At the DD-r2SCAN level, tungsten replacing indium (WIn) in InGaZnO4 [P2/m] (ordered cations, ground-state configuration in each charge state) (remark: a doubtful state; not checked against measurements) shows a lowest eigenvalue of the elastic dipole tensor in charge state +3, with the Fermi level at the VBM (positive for lattice expansion) of -5.3 eV, a middle eigenvalue of the elastic dipole tensor, charge state +3, EF at the valence band maximum (positive for lattice expansion) of 6.8 eV and a maximum principal elastic dipole, charge +3, EF − E_VBM = 0 (positive for expansion) of 21.4 eV.
According to DFT-HSE06, the oxygen-oxygen pair (O_C–O_i) in 4H-SiC [P63mc] (charge-state-specific ground-state geometry) (remark: not checked against measurements) has a lowest eigenvalue of the elastic dipole tensor in charge state +2, with the Fermi level at the VBM (positive for lattice expansion) of -9.9 eV, a middle eigenvalue of the elastic dipole tensor, charge state +2, EF at the valence band maximum (positive for lattice expansion) of 7.5 eV and a maximum principal elastic dipole, charge +2, EF − E_VBM = 0 (positive for expansion) of 40.0 eV.
According to DFT-r2SCAN, an oxygen–silicon divacancy (VO–VSi) in hafnon (HfSiO4) (charge-state-specific ground-state geometry) (remark: not checked against measurements) has a lowest eigenvalue of the elastic dipole tensor in charge state -2, with the Fermi level at the VBM (positive for lattice expansion) of 4.0 eV, a middle eigenvalue of the elastic dipole tensor, charge state -2, EF at the valence band maximum (positive for lattice expansion) of 5.9 eV and a maximum principal elastic dipole, charge -2, EF − E_VBM = 0 (positive for expansion) of 15.3 eV.
According to DFT-HSE06, the fluorine-magnesium pair (FO–MgTi) in anatase TiO2 [I41/amd] (charge-state-specific ground-state geometry) (remark: not checked against measurements) has a lowest eigenvalue of the elastic dipole tensor in charge state -1, with the Fermi level at the VBM (positive for lattice expansion) of 2.8 eV, a middle eigenvalue of the elastic dipole tensor, charge state -1, EF at the valence band maximum (positive for lattice expansion) of 7.2 eV and a maximum principal elastic dipole, charge -1, EF − E_VBM = 0 (positive for expansion) of 10.7 eV.
At the DD-r2SCAN level, a gold interstitial (Au_i) in alpha-quartz SiO2 [P3221] (charge-state-specific ground-state geometry) (remark: the supercell may bias an open shell's anisotropy; not checked against measurements) shows a lowest eigenvalue of the elastic dipole tensor in charge state +2, with the Fermi level at the VBM (positive for lattice expansion) of -0.6 eV, a middle eigenvalue of the elastic dipole tensor, charge state +2, EF at the valence band maximum (positive for lattice expansion) of 0.7 eV and a maximum principal elastic dipole, charge +2, EF − E_VBM = 0 (positive for expansion) of 5.9 eV.
At the DFT-HSE06 level, a tin interstitial (Sn_i) in sinoite (Si2N2O) (lowest-energy state along the hop path) (remark: not checked against measurements) shows a minimum principal component of the elastic dipole tensor for q = 0 (positive = expansive) of 8.6 eV, a P2 (q = 0), elastic dipole tensor eigenvalue with P1 ≤ P2 ≤ P3 (positive for expansion) of 12.0 eV and a highest principal component of the elastic dipole tensor, P_max (charge state 0, positive for expansion of the host) of 15.8 eV.
According to DFT-PBEsol, gallium at a substitutional site (GaRu) in hexagonal close-packed Ru (remark: this method missed its lab check) has a minimum principal component of the elastic dipole tensor (positive = expansive) of 0.9 eV, a median of the three elastic dipole tensor eigenvalues (positive when the crystal tends to expand) of 0.9 eV and a largest principal value of the elastic dipole tensor (positive for lattice expansion) of 4.1 eV.
At the DFT-r2SCAN level, Nb on Co's site in fluorite-type CoSi2 [Fm-3m] (remark: not checked against measurements) shows a minimum principal component of the elastic dipole tensor (positive = expansive) of 4.3 eV, a median of the three elastic dipole tensor eigenvalues (positive when the crystal tends to expand) of 21.9 eV and a largest principal value of the elastic dipole tensor (positive for lattice expansion) of 21.9 eV.
At the DFT-HSE06 level, silicon replacing boron (SiB) in zinc blende BN (charge-state-specific ground-state geometry) (remark: not checked against measurements) shows a lowest eigenvalue of the elastic dipole tensor in charge state -1, with the Fermi level at the VBM (positive for lattice expansion) of 15.7 eV, a middle eigenvalue of the elastic dipole tensor, charge state -1, EF at the valence band maximum (positive for lattice expansion) of 29.2 eV and a maximum principal elastic dipole, charge -1, EF − E_VBM = 0 (positive for expansion) of 33.2 eV.
At the DFT-HSE06 level, Cu on Ga's site in wurtzite GaN [P63mc] (in its lowest form at each charge) (remark: not checked against measurements) shows a lowest eigenvalue of the elastic dipole tensor in charge state -1, with the Fermi level at the VBM (positive for lattice expansion) of 1.2 eV, a middle eigenvalue of the elastic dipole tensor, charge state -1, EF at the valence band maximum (positive for lattice expansion) of 2.3 eV and a maximum principal elastic dipole, charge -1, EF − E_VBM = 0 (positive for expansion) of 2.3 eV.
According to DFT-HSE06, the vacancy-oxygen pair (V_Si–O_i) in Si-I (charge-state-specific ground-state geometry) has a lowest eigenvalue of the elastic dipole tensor in charge state +1, with the Fermi level at the VBM (positive for lattice expansion) of -11.5 eV, a middle eigenvalue of the elastic dipole tensor, charge state +1, EF at the valence band maximum (positive for lattice expansion) of -0.3 eV and a maximum principal elastic dipole, charge +1, EF − E_VBM = 0 (positive for expansion) of 3.5 eV.
At the DFT-r2SCAN level, chlorine replacing nitrogen (ClN) in wurtzite AlN [P63mc] (charge-state-specific ground-state geometry) (remark: not checked against measurements) shows a lowest eigenvalue of the elastic dipole tensor in charge state +2, with the Fermi level at the VBM (positive for lattice expansion) of 10.5 eV, a middle eigenvalue of the elastic dipole tensor, charge state +2, EF at the valence band maximum (positive for lattice expansion) of 10.5 eV and a maximum principal elastic dipole, charge +2, EF − E_VBM = 0 (positive for expansion) of 25.1 eV.
According to DFT-r2SCAN, silver replacing titanium (AgTi) in C54-TiSi2 (remark: not checked against measurements) has a minimum principal component of the elastic dipole tensor (positive = expansive) of 0.9 eV, a median of the three elastic dipole tensor eigenvalues (positive when the crystal tends to expand) of 5.5 eV and a largest principal value of the elastic dipole tensor (positive for lattice expansion) of 6.2 eV.
According to DFT-HSE06, interstitial F next to interstitial O in zinc-blende SiGe [F-43m] (an ordered alloy, in its lowest form at each charge) (remark: not checked against measurements) has a lowest eigenvalue of the elastic dipole tensor in charge state -1, with the Fermi level at the VBM (positive for lattice expansion) of 2.6 eV, a middle eigenvalue of the elastic dipole tensor, charge state -1, EF at the valence band maximum (positive for lattice expansion) of 4.7 eV and a maximum principal elastic dipole, charge -1, EF − E_VBM = 0 (positive for expansion) of 17.3 eV.
According to DFT-r2SCAN, an arsenic antisite on the gallium site (AsGa) in CuAu-I ordered InGaAs2 (atomically ordered alloy, global-minimum geometry for each charge state q) (remark: not checked against measurements) has a minimum principal component of the elastic dipole tensor for q = 0 (positive = expansive) of 3.9 eV, a P2 (q = 0), elastic dipole tensor eigenvalue with P1 ≤ P2 ≤ P3 (positive for expansion) of 5.4 eV and a highest principal component of the elastic dipole tensor, P_max (charge state 0, positive for expansion of the host) of 5.4 eV.
At the DFT-r2SCAN level, interstitial C in Ta [Im-3m] (in the lowest form on its migration path) (remark: the same calculation in PBEsol missed its lab check) shows a minimum principal component of the elastic dipole tensor (positive = expansive) of 7.2 eV, a median of the three elastic dipole tensor eigenvalues (positive when the crystal tends to expand) of 7.2 eV and a largest principal value of the elastic dipole tensor (positive for lattice expansion) of 15.9 eV.
At the DD-r2SCAN level, As on C's site next to a vacancy of C in C [Fd-3m] (in its lowest form at each charge) shows a lowest eigenvalue of the elastic dipole tensor in charge state -1, with the Fermi level at the VBM (positive for lattice expansion) of -20.7 eV, a middle eigenvalue of the elastic dipole tensor, charge state -1, EF at the valence band maximum (positive for lattice expansion) of 32.1 eV and a maximum principal elastic dipole, charge -1, EF − E_VBM = 0 (positive for expansion) of 32.1 eV.
At the DFT-HSE06 level, the silicon-oxygen pair (Si_Al–O_i) in α-Al2O3 (charge-state-specific ground-state geometry) (remark: not checked against measurements) shows a lowest eigenvalue of the elastic dipole tensor in charge state -1, with the Fermi level at the VBM (positive for lattice expansion) of 0.0 eV, a middle eigenvalue of the elastic dipole tensor, charge state -1, EF at the valence band maximum (positive for lattice expansion) of 16.0 eV and a maximum principal elastic dipole, charge -1, EF − E_VBM = 0 (positive for expansion) of 20.5 eV.
At the DD-r2SCAN level, the silicon-oxygen pair (Si_In–O_i) in c-In2O3 (charge-state-specific ground-state geometry) (remark: not checked against measurements) shows a lowest eigenvalue of the elastic dipole tensor in charge state -1, with the Fermi level at the VBM (positive for lattice expansion) of -2.1 eV, a middle eigenvalue of the elastic dipole tensor, charge state -1, EF at the valence band maximum (positive for lattice expansion) of 2.4 eV and a maximum principal elastic dipole, charge -1, EF − E_VBM = 0 (positive for expansion) of 19.2 eV.
At the RPBE level, a molybdenum-vacancy complex (MoCu–VCu) in fcc Cu (lowest-energy state along the hop path) (remark: a rival form or path lies close; the same calculation in PBEsol missed its lab check) shows a minimum principal component of the elastic dipole tensor (positive = expansive) of 0.5 eV, a median of the three elastic dipole tensor eigenvalues (positive when the crystal tends to expand) of 0.5 eV and a largest principal value of the elastic dipole tensor (positive for lattice expansion) of 1.0 eV.
According to DD-r2SCAN, Na on Mg's site next to interstitial H in MgO [Fm-3m] (in its lowest form at each charge) (remark: not checked against measurements) has a minimum principal component of the elastic dipole tensor for q = 0 (positive = expansive) of 5.2 eV, a P2 (q = 0), elastic dipole tensor eigenvalue with P1 ≤ P2 ≤ P3 (positive for expansion) of 9.9 eV and a highest principal component of the elastic dipole tensor, P_max (charge state 0, positive for expansion of the host) of 10.9 eV.
At the DFT-r2SCAN level, arsenic replacing nitrogen (AsN) in beta-Si3N4 [P63/m] (charge-state-specific ground-state geometry) (remark: not checked against measurements) shows a lowest eigenvalue of the elastic dipole tensor in charge state +2, with the Fermi level at the VBM (positive for lattice expansion) of 1.8 eV, a middle eigenvalue of the elastic dipole tensor, charge state +2, EF at the valence band maximum (positive for lattice expansion) of 34.2 eV and a maximum principal elastic dipole, charge +2, EF − E_VBM = 0 (positive for expansion) of 34.2 eV.
According to DD-r2SCAN, the fluorine-hydrogen pair (F_O–H_i) in o-HfO2 [Pca21] (charge-state-specific ground-state geometry) (remark: not checked against measurements) has a minimum principal component of the elastic dipole tensor for q = 0 (positive = expansive) of -1.4 eV, a P2 (q = 0), elastic dipole tensor eigenvalue with P1 ≤ P2 ≤ P3 (positive for expansion) of 4.1 eV and a highest principal component of the elastic dipole tensor, P_max (charge state 0, positive for expansion of the host) of 8.9 eV.
According to DD-r2SCAN, the magnesium-vacancy pair (MgLa–VLa) in hexagonal La2O3 [P-3m1] (lowest-energy state along the hop path) (remark: the pair may not be bound; a rival form or path lies close; not checked against measurements) has a lowest eigenvalue of the elastic dipole tensor in charge state -4, with the Fermi level at the VBM (positive for lattice expansion) of -0.3 eV, a middle eigenvalue of the elastic dipole tensor, charge state -4, EF at the valence band maximum (positive for lattice expansion) of 3.8 eV and a maximum principal elastic dipole, charge -4, EF − E_VBM = 0 (positive for expansion) of 4.4 eV.